First-principles data

formula & space group & system & functional & calculated E_g [eV] \\
\hline
Zn₂SnGeO₆ & R3, rhombohedral & +2.25% biaxial strain in the (0001) plane & GLLB-SC & 3.46 \\